Relaxed structures from a DFT study of an O vacancy near the interface of HfSiO4 on Si(001)

They can include metastable forms and reference structures, such as a clean host or a free molecule. Learned potentials proposed many of the starting structures, and made any amorphous part.

A periodic cell (H8Hf38O175Si246, charge +1, net moment 1 μB), relaxed in HSE06:
467
Lattice="10.8885 10.8885 0 -10.8885 10.8885 0 -1.2979 0.0441 32.6726" pbc="T T T"
O 1.193 3.941 0.097
O 3.589 6.82 0.089
O 1.191 14.825 0.096
O 3.593 17.704 0.092
O -1.643 12.319 0.158
O 9.248 12.317 0.161
Si 4.822 16.658 0.45
Si 0.245 5.228 0.479
Si 4.819 5.777 0.46
Si -5.257 10.248 0.47
Si 5.63 10.26 0.477
Si 0.245 16.115 0.478
Si -3.462 8.657 0.648
Si -2.781 13.39 0.647
Si 8.11 13.392 0.636
Si 2.55 7.934 0.731
Si 7.422 8.663 0.651
Si -0.537 11.236 0.694
Si 10.349 11.237 0.711
Si 2.554 18.813 0.742
Si 2.272 2.892 0.77
Si 2.273 13.775 0.763
Si -1.566 4.186 1.741
Si -1.565 15.073 1.744
Si -4.442 6.874 1.804
Si 6.444 6.88 1.81
Si -4.401 12.131 1.778
Si 6.49 12.138 1.778
Si 3.84 4.155 1.919
Si -7.042 9.527 1.869
Si 3.844 9.53 1.867
Si -1.7 9.578 1.893
Si 9.184 9.578 1.901
Si 3.841 15.039 1.912
Si 1.039 1.416 2.062
Si 1.104 6.736 2.068
Si 1.038 12.3 2.054
Si 1.104 17.617 2.074
Si -3.004 5.492 3.099
Si -3.004 16.382 3.101
Si -0.333 8.18 3.232
Si -8.42 10.885 3.241
Si 2.466 10.885 3.24
Si -5.696 13.576 3.161
Si 5.191 13.576 3.162
Si -0.333 19.066 3.233
Si -0.314 2.852 3.3
Si -5.764 8.15 3.294
Si 5.122 8.155 3.296
Si -3.031 10.92 3.291
Si 7.855 10.923 3.295
Si -0.312 13.736 3.298
Si 2.504 5.436 3.395
Si 2.507 16.317 3.395
Si -4.326 14.976 4.503
Si 6.562 14.976 4.502
Si -1.699 6.821 4.569
Si -4.387 9.534 4.625
Si 1.079 9.527 4.576
Si 6.499 9.538 4.628
Si -7.081 12.275 4.581
Si -1.666 12.318 4.61
Si 3.806 12.275 4.581
Si 9.222 12.321 4.612
Si -1.699 17.709 4.571
Si 1.079 20.415 4.576
Si 1.078 4.108 4.69
Si 3.819 6.831 4.708
Si 1.08 14.991 4.689
Si 3.821 17.716 4.706
Si -0.276 10.922 5.922
Si 10.613 10.923 5.921
Si -5.672 16.317 5.946
Si 5.218 16.316 5.947
Si 2.443 2.713 5.983
Si -0.316 5.494 5.965
Si -3.025 8.17 5.97
Si 2.419 8.202 5.994
Si 7.863 8.171 5.969
Si -5.743 10.914 5.963
Si 5.143 10.916 5.966
Si 2.444 13.599 5.985
Si -3.014 13.662 5.961
Si 7.873 13.663 5.962
Si -0.314 16.38 5.962
Si 2.42 19.088 5.991
Si -1.652 4.119 7.333
Si -4.358 6.799 7.345
Si 1.049 6.84 7.323
Si -7.102 9.562 7.34
Si -1.637 9.553 7.28
Si 3.786 9.564 7.343
Si 9.251 9.555 7.279
Si -9.814 12.247 7.334
Si 1.074 12.245 7.335
Si -4.373 12.282 7.301
Si 6.514 12.285 7.302
Si -7.068 14.983 7.298
Si -1.65 15.007 7.332
Si 3.822 14.982 7.299
Si -4.359 17.689 7.344
Si 1.051 17.727 7.32
Si 2.44 5.467 8.636
Si -3.007 10.904 8.637
Si 7.882 10.907 8.636
Si 2.442 16.355 8.635
Si -0.288 2.74 8.68
Si -2.999 5.459 8.72
Si -5.738 8.178 8.684
Si -0.295 8.205 8.67
Si 5.151 8.179 8.685
Si -8.459 10.906 8.714
Si 2.429 10.908 8.718
Si -5.72 13.636 8.667
Si -0.287 13.629 8.68
Si 5.169 13.638 8.671
Si -2.998 16.348 8.717
Si -0.294 19.094 8.665
Si -1.674 1.371 10.019
Si 1.102 4.111 10.01
Si -7.118 6.816 10.033
Si 3.77 6.818 10.032
Si -1.638 6.851 10.041
Si -4.349 9.546 10.022
Si 6.539 9.551 10.021
Si -7.068 12.287 10.025
Si -1.674 12.26 10.016
Si 3.821 12.289 10.028
Si 1.105 15 10.01
Si -1.636 17.741 10.037
Si -4.379 4.092 10.062
Si -9.826 9.528 10.052
Si 1.062 9.528 10.055
Si -4.38 14.981 10.057
Si -3.039 2.699 11.412
Si -5.75 5.472 11.4
Si -0.255 5.485 11.359
Si -8.468 8.166 11.421
Si -3.007 8.188 11.413
Si 2.421 8.167 11.423
Si -11.208 10.893 11.369
Si -5.708 10.92 11.37
Si -0.322 10.895 11.369
Si 5.182 10.925 11.373
Si -3.041 13.588 11.407
Si -8.402 13.667 11.373
Si 2.49 13.671 11.378
Si -5.75 16.36 11.395
Si -0.252 16.376 11.355
Si -3.002 19.083 11.408
Si -1.642 4.115 12.649
Si -9.788 12.265 12.62
Si 1.099 12.269 12.617
Si -1.644 15.007 12.64
Si -7.059 9.554 12.704
Si 3.831 9.559 12.705
Si -4.396 17.727 12.74
Si -4.396 6.83 12.755
Si 1.069 6.801 12.807
Si -1.663 9.556 12.786
Si -4.405 12.24 12.826
Si 6.485 12.241 12.832
Si -7.065 15.009 12.806
Si 3.828 15.01 12.816
Si 1.068 17.691 12.807
Si -1.66 20.445 12.79
Si -0.234 2.753 13.914
Si -0.237 13.648 13.908
Si -3.033 5.401 14.029
Si -8.446 10.926 13.99
Si 2.443 10.935 13.99
Si -3.031 16.303 14.012
Si -5.724 8.243 14.128
Si -0.323 8.171 14.143
Si 5.172 8.247 14.123
Si -0.321 19.058 14.149
Si 2.468 5.473 14.187
Si -3.054 10.854 14.194
Si 7.843 10.861 14.199
Si -5.748 13.627 14.214
Si 5.154 13.636 14.227
Si 2.468 16.367 14.19
Si -1.581 1.446 15.274
Si -1.583 12.329 15.259
Si 1.058 4.032 15.396
Si -1.797 6.824 15.415
Si -9.739 9.559 15.379
Si 1.149 9.56 15.371
Si 1.05 14.929 15.393
Si -1.8 17.71 15.419
Si -7.031 6.873 15.534
Si 3.862 6.873 15.52
Si -7.223 12.267 15.491
Si 3.67 12.276 15.491
Si -4.301 14.98 15.516
Si -4.279 4.071 15.556
Si -4.376 9.486 15.676
Si 6.523 9.485 15.673
Si -0.496 5.295 16.559
Si -11.023 11.078 16.573
Si -0.128 11.085 16.564
Si -0.511 16.174 16.569
Si -5.262 5.872 16.69
Si -2.563 13.869 16.718
Si -5.262 16.767 16.687
Si -2.527 2.965 16.783
Si -8.159 8.525 16.812
Si 2.742 8.528 16.792
Si -6.005 10.786 16.822
Si 4.899 10.793 16.808
Si -3.561 7.539 16.871
Si -8.884 13.323 16.866
Si 2.002 13.335 16.857
Si -3.558 18.427 16.882
O -1.522 4.199 17.221
O -1.534 15.058 17.221
O -9.992 12.15 17.33
O 0.897 12.159 17.33
O -7.062 9.646 17.528
O 3.837 9.652 17.515
H -0.902 10.36 17.604
H -0.904 21.221 17.6
O 0.323 6.161 17.662
O 0.284 17.027 17.695
O -2.675 2.061 18.102
H -5.643 5.511 18.077
O -5.54 11.699 18.112
O 5.368 11.701 18.097
O -2.791 12.973 18.052
H -5.645 16.381 18.067
O -8.825 8.185 18.27
O 2.09 8.19 18.255
O 2.338 13.875 18.349
O -8.526 13.843 18.354
O -3.251 7.536 18.484
O -3.244 18.411 18.495
Hf 0.593 7.162 19.278
Hf 0.594 18.031 19.304
O -7.723 11.532 19.64
O 3.177 11.553 19.61
Si -6.102 11.902 19.609
Si 4.814 11.896 19.597
O -0.959 8.566 19.732
Hf 3.213 9.422 19.829
O -11.203 11.322 19.836
Hf -2.084 12.647 19.816
O -0.954 19.418 19.79
Hf -7.691 9.419 19.884
O -0.354 11.384 19.85
Hf -2.039 1.73 19.951
O -1.067 5.887 20.001
O 4.164 7.743 20.05
Hf -9.363 12.99 19.983
Hf 1.564 12.995 19.973
O -1.107 16.713 20.039
O -0.113 3.257 20.144
O -6.74 7.735 20.072
O 5.108 13.347 20.216
O -5.8 13.354 20.224
O -0.149 14.081 20.204
O -6.563 15.95 20.223
O 1.952 6.294 20.333
Hf -2.636 7.288 20.343
O -9.605 9.211 20.334
O 1.283 9.287 20.27
O 7.516 11.29 20.298
O 4.354 15.945 20.259
O 1.957 17.127 20.323
O -3.301 11.318 20.39
Hf -2.644 18.169 20.365
O -2.552 3.644 20.456
Si -0.232 9.858 20.454
O 5.219 10.546 20.462
O -5.637 10.566 20.468
Si -0.218 20.718 20.51
O -2.545 14.425 20.625
Si -1.163 4.392 20.718
Si 3.529 6.393 20.714
Si 3.525 17.265 20.732
Si -1.163 15.243 20.795
Si -6.651 14.532 20.997
Si 4.273 14.516 21.009
O -8.186 14.076 21.075
O 2.729 14.068 21.082
O -3.279 8.99 21.252
O 7.62 8.995 21.264
Si 6.642 10.373 21.433
Si -4.252 10.356 21.455
O -3.82 6.241 21.66
O -3.853 17.139 21.671
O -9.482 11.846 21.889
O 1.474 11.806 21.885
O 3.215 9.743 22.025
O -0.619 9.922 22.01
O -1.537 1.659 22.104
O -7.689 9.783 22.053
O -0.6 20.786 22.071
O -0.911 4.744 22.288
O -7.255 6.598 22.307
O 3.669 6.604 22.291
O -1.578 7.372 22.328
O -0.885 15.605 22.347
O -1.597 18.229 22.361
O -6.013 14.825 22.486
O 4.928 14.773 22.501
O -5.137 9.223 22.59
O 5.765 9.258 22.602
Si -8.197 11.205 22.718
Si 2.765 11.164 22.707
O -3.987 11.416 22.695
O 6.944 11.457 22.653
O 3.899 12.246 22.907
O -7.041 12.273 22.932
O -1.541 12.488 23.108
Si 8.046 12.557 23.123
Si -1.208 6.051 23.204
Hf -3.525 7.997 23.174
Si -1.229 16.914 23.25
Hf -3.515 18.922 23.192
Hf -4.31 5.038 23.334
Hf -6.747 8.199 23.339
Hf 4.149 8.215 23.316
Hf -0.019 11.219 23.275
Hf -11.049 11.283 23.312
O -3.529 3.107 23.376
Hf -4.408 16.003 23.361
Si -3.13 12.472 23.556
O -3.851 13.924 23.554
O -5.128 6.966 23.897
O 5.757 7.001 23.914
O -2.615 5.921 24.044
O -8.789 7.994 24.039
O 2.119 8.006 24.042
O -2.649 16.74 24.05
O 1.965 10.848 24.103
O -9.019 10.904 24.096
O 0.064 6.215 24.158
Hf -6.238 13.588 24.192
Hf 4.597 13.582 24.215
O 0.029 17.1 24.216
O 8.932 11.886 24.35
O -3.003 9.199 24.601
O 7.881 9.14 24.669
Si 1.347 6.84 24.887
O -0.301 10.183 24.939
Si 1.344 17.718 24.899
O -5.253 12.12 25.049
O 5.669 12.185 25.034
O -0.213 20.928 24.962
O -5.245 4.38 25.165
O -6.896 9.213 25.189
O 4.028 9.206 25.177
O -5.309 15.362 25.212
O 2.434 16.556 25.218
O 2.432 5.693 25.252
O -7.816 14.045 25.314
O 3.02 14.015 25.32
Hf -9.132 9.444 25.732
Hf 1.84 9.434 25.761
Hf 8.886 10.332 25.811
Hf -2.07 10.289 25.871
Si 2.548 4.394 26.213
O 0.936 7.731 26.176
Si 2.531 15.28 26.208
O 0.971 18.583 26.21
Si -5.003 11.967 26.615
Si 5.927 11.987 26.592
Si -6.366 9.262 26.724
Si 4.568 9.267 26.707
O 1.09 4.249 26.933
O -3.459 11.544 26.947
O 7.467 11.588 26.921
O -1.09 12.055 26.916
O 1.077 15.162 26.936
O -1.041 1.172 26.97
O 5.655 8.141 27.09
O -5.234 8.164 27.09
O -5.835 10.717 27.148
O 5.105 10.719 27.111
Hf -5.174 4.424 27.227
O -9.664 10.651 27.214
O 1.184 10.655 27.17
Hf -5.19 15.33 27.241
O -5.246 13.39 27.29
O 5.627 13.385 27.302
O -1.935 9.096 27.389
O 3.595 15.5 27.441
O -1.91 20.07 27.421
O -7.737 9.092 27.539
O 3.163 9.129 27.491
O -7.303 15.508 27.472
O -3.259 4.721 27.745
Si -10.665 11.663 27.837
Si 0.19 11.677 27.787
O -3.266 15.613 27.751
O -9.757 12.903 28.425
O 1.109 12.907 28.378
Si -5.101 7.646 28.647
O -5.712 6.141 28.656
Si 5.799 7.652 28.654
Hf -2.488 12.009 28.701
Hf 8.424 11.991 28.689
O -5.703 17.036 28.686
Hf 0.604 4.093 28.777
Hf 0.591 14.992 28.777
O -1.316 3.208 28.886
Si -2.422 8.87 28.917
O -1.336 14.083 28.879
Si -2.41 19.788 28.922
Si -2.239 4.595 28.993
O -3.518 7.674 29.029
Si -2.25 15.48 28.997
O -3.509 18.586 29.026
O -0.919 5.603 29.069
O -0.595 11.186 29.149
O -7.358 11.739 29.1
O 3.515 11.737 29.053
O -0.928 16.48 29.077
O -11.464 11.182 29.195
O -3.028 10.263 29.445
O 7.856 10.277 29.482
O -5.992 8.56 29.607
O 4.892 8.583 29.586
Si -8.586 12.586 29.612
Si 2.286 12.585 29.561
O -5.638 14.696 29.56
O 5.257 14.704 29.55
O 1.611 16.601 29.646
Hf 3.673 5.038 29.733
O 1.614 5.715 29.652
Hf -7.539 9.784 29.701
Hf 3.352 9.806 29.716
Hf 3.673 15.927 29.716
O -1.082 8.502 29.812
O -3.731 12.953 29.809
O 7.178 12.972 29.776
O -1.083 19.393 29.836
O 1.62 8.802 29.927
O -8.49 14.2 29.912
O 2.389 14.194 29.873
O -9.272 8.789 29.951
O -3.16 4.55 30.333
O -3.165 15.423 30.341
Si -4.334 3.4 30.433
Hf 0.174 7.004 30.42
Hf 0.174 17.904 30.426
Si -4.347 14.285 30.451
O -9.318 11.563 30.639
O 1.56 11.564 30.594
Hf 0.18 10.102 30.735
Hf -10.697 10.101 30.768
O 3.966 5.383 31.616
O -7.036 10.261 31.591
O 3.848 10.286 31.594
O 3.959 16.265 31.602
O -0.944 6.098 31.743
O -0.945 16.983 31.744
H -4.337 8.304 31.951
H 6.545 8.309 31.954
O -1.049 10.798 32.043
O -4.775 14.08 31.982
O 6.124 14.073 31.964
O 0.412 8.432 32.055
O -11.931 10.786 32.075
O 0.408 19.308 32.074
H -9.216 13.127 32.345
H 1.666 13.122 32.332

A periodic cell (H8Hf38O175Si246), relaxed in HSE06:
467
Lattice="10.8885 10.8885 0 -10.8885 10.8885 0 -1.2979 0.0441 32.6726" pbc="T T T"
O 1.189 3.951 0.089
O 3.591 6.834 0.092
O 1.193 14.829 0.098
O 3.598 17.711 0.099
O -1.641 12.321 0.158
O 9.248 12.319 0.163
Si 4.816 5.786 0.447
Si 4.825 16.663 0.449
Si 0.239 5.239 0.467
Si -5.26 10.253 0.456
Si 5.621 10.257 0.456
Si 0.246 16.119 0.473
Si -3.464 8.661 0.643
Si 7.42 8.667 0.642
Si -2.78 13.395 0.635
Si 8.109 13.393 0.638
Si 2.538 7.943 0.714
Si -0.537 11.237 0.692
Si 10.351 11.238 0.709
Si 2.552 18.82 0.734
Si 2.268 2.9 0.761
Si 2.275 13.779 0.763
Si -1.566 4.189 1.739
Si -1.565 15.077 1.738
Si -4.441 6.879 1.804
Si 6.443 6.883 1.801
Si -4.402 12.136 1.768
Si 6.486 12.135 1.771
Si 3.838 4.162 1.909
Si -7.042 9.533 1.862
Si 3.838 9.533 1.857
Si -1.703 9.581 1.892
Si 9.181 9.58 1.897
Si 3.843 15.043 1.913
Si 1.039 1.423 2.058
Si 1.101 6.742 2.059
Si 1.038 12.303 2.051
Si 1.104 17.623 2.068
Si -3.003 5.495 3.099
Si -3.005 16.385 3.095
Si -0.335 8.183 3.229
Si -8.42 10.89 3.236
Si 2.467 10.888 3.237
Si -5.698 13.58 3.153
Si 5.193 13.577 3.159
Si -0.334 19.069 3.23
Si -0.315 2.856 3.299
Si -5.765 8.156 3.29
Si 5.118 8.158 3.287
Si -3.034 10.925 3.286
Si 7.851 10.924 3.291
Si -0.313 13.74 3.293
Si 2.502 5.441 3.387
Si 2.506 16.323 3.392
Si -4.327 14.979 4.497
Si 6.563 14.977 4.502
Si -1.698 6.824 4.569
Si -4.387 9.539 4.622
Si 1.079 9.529 4.573
Si 6.496 9.538 4.623
Si -7.08 12.279 4.578
Si -1.666 12.321 4.606
Si 3.807 12.277 4.579
Si 9.221 12.322 4.609
Si -1.699 17.711 4.568
Si 1.08 20.418 4.572
Si 1.08 4.112 4.686
Si 3.819 6.833 4.702
Si 1.08 14.994 4.686
Si 3.821 17.72 4.704
Si -0.276 10.925 5.919
Si 10.613 10.925 5.92
Si -5.672 16.319 5.943
Si 5.218 16.319 5.946
Si 2.445 2.716 5.981
Si -0.314 5.496 5.964
Si -3.024 8.173 5.968
Si 2.42 8.203 5.992
Si 7.862 8.172 5.966
Si -5.743 10.918 5.962
Si 5.143 10.917 5.965
Si 2.444 13.602 5.983
Si -3.014 13.664 5.958
Si 7.874 13.664 5.963
Si -0.314 16.382 5.961
Si 2.421 19.091 5.99
Si -1.649 4.121 7.335
Si -4.357 6.802 7.345
Si 1.052 6.841 7.323
Si -7.1 9.565 7.34
Si -1.636 9.555 7.28
Si 3.787 9.564 7.343
Si 9.251 9.554 7.279
Si -9.812 12.248 7.333
Si 1.075 12.247 7.334
Si -4.372 12.284 7.3
Si 6.515 12.283 7.304
Si -7.065 14.984 7.298
Si -1.65 15.007 7.332
Si 3.822 14.984 7.299
Si -4.358 17.689 7.343
Si 1.052 17.728 7.319
Si 2.443 5.468 8.637
Si -3.005 10.906 8.638
Si 7.883 10.904 8.639
Si 2.441 16.356 8.637
Si -0.284 2.742 8.681
Si -2.997 5.461 8.721
Si -5.736 8.18 8.686
Si -0.293 8.207 8.67
Si 5.152 8.178 8.685
Si -8.456 10.909 8.716
Si 2.43 10.908 8.717
Si -5.717 13.638 8.669
Si -0.286 13.629 8.68
Si 5.169 13.637 8.671
Si -2.998 16.348 8.718
Si -0.293 19.093 8.668
Si -1.671 1.371 10.018
Si 1.108 4.111 10.014
Si -7.117 6.817 10.033
Si 3.774 6.816 10.036
Si -1.635 6.853 10.043
Si -4.346 9.548 10.025
Si 6.542 9.545 10.025
Si -7.063 12.288 10.029
Si -1.672 12.26 10.02
Si 3.82 12.288 10.031
Si 1.105 14.999 10.013
Si -1.634 17.737 10.041
Si -4.378 4.092 10.061
Si -9.824 9.527 10.052
Si 1.065 9.529 10.057
Si -4.376 14.98 10.061
Si -3.037 2.699 11.411
Si -5.749 5.471 11.398
Si -0.251 5.486 11.36
Si -8.466 8.166 11.423
Si -3.003 8.191 11.418
Si 2.425 8.166 11.424
Si -11.205 10.894 11.37
Si -5.702 10.923 11.377
Si -0.318 10.896 11.373
Si 5.184 10.922 11.373
Si -3.037 13.587 11.414
Si -8.393 13.668 11.381
Si 2.488 13.668 11.383
Si -5.746 16.358 11.401
Si -0.253 16.37 11.363
Si -3.001 19.074 11.415
Si -1.64 4.115 12.648
Si -9.784 12.265 12.622
Si 1.098 12.268 12.63
Si -7.055 9.555 12.707
Si 3.836 9.554 12.707
Si -1.641 15 12.655
Si -4.395 6.83 12.753
Si 1.073 6.801 12.81
Si -1.657 9.559 12.794
Si -4.398 12.24 12.839
Si 6.488 12.239 12.831
Si -7.052 15.006 12.819
Si 3.83 15.008 12.816
Si -4.389 17.713 12.756
Si 1.071 17.688 12.809
Si -1.656 20.444 12.789
Si -0.232 2.754 13.914
Si -0.241 13.639 13.931
Si -3.033 5.4 14.027
Si -8.44 10.929 13.994
Si 2.448 10.929 13.992
Si -3.031 16.283 14.039
Si -5.72 8.242 14.13
Si -0.317 8.171 14.149
Si 5.177 8.242 14.127
Si -0.318 19.057 14.147
Si 2.473 5.472 14.19
Si -3.041 10.86 14.209
Si 7.845 10.856 14.197
Si -5.728 13.633 14.237
Si 5.156 13.632 14.226
Si 2.471 16.362 14.193
Si -1.58 1.442 15.269
Si -1.582 12.33 15.305
Si 1.059 4.034 15.396
Si -1.799 6.822 15.414
Si -9.733 9.554 15.376
Si 1.159 9.556 15.377
Si 1.057 14.924 15.402
Si -1.795 17.71 15.418
Si -7.029 6.871 15.534
Si 3.869 6.867 15.525
Si -7.213 12.27 15.495
Si 3.675 12.269 15.491
Si -4.277 4.068 15.554
Si -4.269 14.95 15.575
Si -4.367 9.483 15.674
Si 6.529 9.48 15.677
Si -0.5 5.294 16.558
Si -11.02 11.074 16.564
Si -0.119 11.071 16.584
Si -0.492 16.191 16.572
Si -5.259 5.87 16.689
Si -5.257 16.758 16.694
Si -2.527 2.957 16.783
Si -8.148 8.528 16.812
Si 2.748 8.52 16.8
Si -5.99 10.785 16.819
Si 4.901 10.785 16.813
Si -2.517 13.848 16.83
Si -3.559 7.537 16.878
Si -8.882 13.323 16.866
Si 2.013 13.326 16.865
Si -3.552 18.421 16.887
O -1.521 4.191 17.217
O -1.513 15.091 17.235
O -9.988 12.147 17.312
O 0.914 12.146 17.335
O -7.045 9.644 17.511
O 3.846 9.64 17.508
H -0.876 10.322 17.615
H -0.9 21.221 17.592
O 0.306 6.171 17.656
O 0.313 17.071 17.668
O -2.68 2.049 18.097
H -5.643 5.504 18.074
O -5.525 11.684 18.114
O 5.363 11.691 18.104
H -5.65 16.4 18.078
O -2.657 12.972 18.167
O -8.809 8.205 18.271
O 2.092 8.179 18.254
O 2.358 13.865 18.349
O -8.538 13.852 18.353
O -3.253 7.533 18.489
O -3.24 18.404 18.497
Hf 0.591 7.159 19.283
Hf 0.596 18.053 19.302
O -7.726 11.537 19.624
O 3.166 11.536 19.612
Si -6.092 11.883 19.611
Si 4.796 11.885 19.601
O -0.97 8.553 19.756
O -11.21 11.332 19.826
O -0.964 19.44 19.774
Hf -7.686 9.422 19.896
Hf 3.211 9.413 19.872
O -0.343 11.347 19.85
Hf -2.052 1.717 19.953
O -1.074 5.884 20.008
Hf -2.068 12.63 20.037
Hf -9.353 13.002 19.995
Hf 1.534 12.994 19.974
O -1.054 16.766 20.028
O -6.731 7.737 20.071
O 4.156 7.726 20.07
O -0.109 3.259 20.158
O -5.788 13.339 20.214
O 5.099 13.337 20.217
O -0.113 14.135 20.194
O 1.953 6.244 20.292
O -9.613 9.219 20.326
O 1.277 9.233 20.276
O -3.391 11.288 20.343
O 7.513 11.268 20.308
O -6.535 15.94 20.255
O 4.352 15.943 20.254
O 1.962 17.14 20.31
O -2.556 3.634 20.444
Hf -2.645 7.294 20.359
Hf -2.633 18.163 20.371
Si -0.224 9.838 20.476
O -5.686 10.54 20.488
O 5.209 10.535 20.468
O -2.547 14.542 20.538
Si -0.225 20.728 20.499
Si -1.171 4.388 20.719
Si 3.516 6.369 20.72
Si 3.527 17.268 20.725
Si -1.147 15.284 20.765
Si -6.619 14.512 21.006
Si 4.258 14.511 20.998
O -8.162 14.072 21.089
O 2.719 14.065 21.076
O -3.296 8.985 21.277
O 7.591 8.968 21.27
Si 6.626 10.349 21.442
Si -4.268 10.367 21.473
O -3.834 6.228 21.663
O -3.798 17.09 21.679
O -9.506 11.842 21.881
O 1.417 11.831 21.859
O 3.179 9.749 22.029
O -0.575 9.87 22.046
O -1.563 1.652 22.107
O -7.722 9.767 22.058
O -0.613 20.792 22.059
O -1.549 12.509 22.234
O -0.935 4.731 22.293
O -7.264 6.6 22.302
O 3.594 6.587 22.297
O -1.598 7.359 22.342
O -0.878 15.637 22.329
O -1.585 18.251 22.362
O -5.95 14.757 22.495
O 4.909 14.765 22.494
O -5.157 9.229 22.61
O 5.738 9.23 22.608
Si -8.23 11.189 22.712
Si 2.686 11.168 22.694
O -3.966 11.426 22.702
O 6.916 11.442 22.656
O 3.837 12.236 22.92
O -7.078 12.259 22.918
Si 8.015 12.547 23.121
Si -1.231 6.036 23.213
Hf -3.541 7.999 23.192
Hf -0.163 11.284 23.249
Si -1.206 16.938 23.244
Hf -3.548 18.863 23.194
Hf -4.329 5.035 23.326
Hf -6.753 8.196 23.343
Hf 4.143 8.172 23.331
Hf -11.079 11.281 23.309
Hf -4.266 15.852 23.348
O -3.554 3.099 23.367
Si -2.826 12.43 23.357
O -3.524 13.934 23.459
O 5.737 6.934 23.881
O -5.148 6.958 23.901
O -8.793 8.002 24.047
O 2.083 8.006 24.027
O -2.636 5.902 24.053
O -9.051 10.909 24.094
O 1.86 10.88 24.07
O -2.612 16.78 24.076
O 0.046 6.187 24.165
Hf -6.346 13.583 24.201
Hf 4.562 13.574 24.195
O 0.055 17.097 24.212
O 8.901 11.874 24.349
O -3.037 9.166 24.638
O 7.854 9.109 24.665
Si 1.317 6.85 24.881
O -0.294 10.163 24.932
Si 1.353 17.724 24.908
O 5.658 12.202 25.024
O -0.24 20.919 24.955
O -5.332 12.167 25.054
O -5.266 4.376 25.163
O -6.918 9.247 25.181
O 3.966 9.216 25.168
O -5.263 15.262 25.173
O 2.451 16.571 25.232
O 2.416 5.715 25.26
O 3.005 14.02 25.326
O -7.907 14.053 25.314
Hf -9.149 9.455 25.727
Hf 1.746 9.464 25.706
Hf -2.087 10.41 25.75
Hf 8.851 10.307 25.794
Si 2.505 4.418 26.22
O 0.895 7.742 26.163
Si 2.529 15.288 26.213
O 0.973 18.588 26.218
Si -5.028 12 26.604
Si 5.902 11.986 26.581
Si -6.372 9.275 26.708
Si 4.507 9.282 26.696
O 1.054 4.285 26.948
O 7.432 11.55 26.916
O -3.456 11.662 26.876
O -1.073 12.119 26.911
O 1.073 15.181 26.936
O -1.077 1.18 26.965
O -5.286 8.129 27.054
O 5.623 8.175 27.074
O 5.041 10.742 27.088
Hf -5.181 4.423 27.21
O -9.693 10.667 27.203
O -5.774 10.699 27.151
O 1.196 10.69 27.16
Hf -5.198 15.319 27.218
O -5.323 13.393 27.322
O 5.64 13.385 27.308
O -1.944 9.258 27.355
O -1.914 20.067 27.418
O -7.745 9.137 27.531
O 3.127 9.127 27.51
O -7.316 15.513 27.454
O 3.591 15.5 27.45
O -3.268 4.722 27.735
O -3.279 15.602 27.744
Si -10.695 11.676 27.826
Si 0.192 11.702 27.777
O -9.779 12.914 28.414
O 1.113 12.926 28.386
Si -5.105 7.65 28.616
Si 5.777 7.662 28.628
O -5.719 17.043 28.649
O -5.697 6.136 28.664
Hf -2.488 12.027 28.653
Hf 8.396 11.983 28.676
Hf 0.581 4.102 28.79
Hf 0.588 15.002 28.776
O -1.333 3.214 28.888
Si -2.429 8.935 28.856
O -1.332 14.107 28.883
Si -2.425 19.785 28.913
Si -2.257 4.599 28.986
O -3.515 7.722 28.953
Si -2.256 15.494 28.989
O -3.528 18.586 29.001
O -0.942 5.611 29.067
O -0.6 11.21 29.137
O -7.375 11.744 29.076
O 3.509 11.745 29.07
O -0.936 16.502 29.066
O -11.486 11.192 29.189
O -3.052 10.305 29.436
O 7.837 10.271 29.476
O -5.997 8.563 29.58
O 4.877 8.575 29.586
Si -8.6 12.593 29.591
Si 2.28 12.596 29.572
O -5.646 14.718 29.564
O 5.241 14.692 29.561
O 1.608 16.612 29.647
Hf 3.664 5.052 29.715
O 1.594 5.727 29.654
Hf -7.543 9.79 29.68
Hf 3.332 9.798 29.683
Hf 3.676 15.93 29.714
O -1.101 8.527 29.77
O -3.722 12.986 29.771
O 7.172 12.967 29.786
O -1.1 19.397 29.834
O -9.282 8.8 29.934
O 1.594 8.807 29.917
O -8.498 14.207 29.896
O 2.385 14.206 29.888
O -3.179 4.555 30.326
O -3.171 15.451 30.334
Si -4.345 3.397 30.434
Hf 0.142 7.025 30.393
Si -4.345 14.301 30.434
Hf 0.165 17.909 30.412
O -9.33 11.575 30.626
O 1.542 11.576 30.6
Hf 0.162 10.116 30.712
Hf -10.705 10.109 30.752
O 3.957 5.396 31.602
O -7.038 10.267 31.578
O 3.834 10.276 31.579
O 3.962 16.272 31.603
O -0.961 6.109 31.733
O -0.944 16.986 31.74
H -4.337 8.303 31.948
H 6.55 8.309 31.948
O 0.397 8.434 32.041
O -1.053 10.792 32.046
O -4.767 14.08 31.967
O 6.122 14.077 31.97
O -11.929 10.785 32.075
O 0.412 19.312 32.063
H -9.225 13.133 32.334
H 1.672 13.126 32.335
